Simulation summary

At the RPBE + transition-state theory with a kT/h prefactor level, O vacancy in the vicinity of the a-SiO$_{2}$/a-La$_{2}$O$_{3}$ interface (1.2 Å into the amorphous SiO2 from interface 1, total charge 0, reaction: Si-Si + HF → Si-F + H-Si) (remark: one path at one site in one model; may include a change elsewhere in the stack; the products have a lower arrangement; not checked against measurements) shows a base-10 logarithm of the reverse rate constant (s⁻¹) including zero-point energy at 125 °C of -12.7 and a base-10 logarithm of the reverse rate constant (s⁻¹) including zero-point energy at 400 °C of -2.0.
According to r²SCAN + transition-state theory with a kT/h prefactor, an N vacancy near the interface of Si3N4 on the polar faces of Al0.25Ga0.75N (5.9 Å into the Al0.25Ga0.75N from interface 2, the N face, (000-1), of Al0.25Ga0.75N against Si3N4, total charge +1, reaction: the N vacancy + H2 → 2 H on its cations) (remark: one path at one site in one model; not checked against measurements) has a base-10 logarithm of the reverse rate constant (s⁻¹) including zero-point energy at 125 °C of -15.8 and a base-10 logarithm of the reverse rate constant (s⁻¹) including zero-point energy at 400 °C of -3.8.
At the HISS + transition-state theory with a kT/h prefactor level, a regular O atom near the interface of Al2O3 on As-terminated In0.5Ga0.5As(001) (1.5 Å into the amorphous Al2O3 from interface 1, the upper As-terminated (001) face of In0.5Ga0.5As against Al2O3, total charge +1, reaction: H in a bond of the channel → H on the interface's O) (remark: one path at one site in one model; an end point may not be fully relaxed; more than one step, with one saddle converged; not checked against measurements) shows a base-10 logarithm of the reverse rate constant (s⁻¹) including zero-point energy at 125 °C of 2.6 and a base-10 logarithm of the reverse rate constant (s⁻¹) including zero-point energy at 400 °C of 7.0.
At the RPBE + transition-state theory with a kT/h prefactor level, an ordinary Si-Si bond near the interface between SiO$_{2}$ and Si(001) (model 2) (1.9 Å into the Si from interface 1, total charge 0, reaction: Si-Si + HF → Si-F + H-Si) (remark: one path at one site in one model; an end point may not be fully relaxed; not checked against measurements) shows a base-10 logarithm of the reverse rate constant (s⁻¹) including zero-point energy at 125 °C of -11.6 and a base-10 logarithm of the reverse rate constant (s⁻¹) including zero-point energy at 400 °C of -1.3.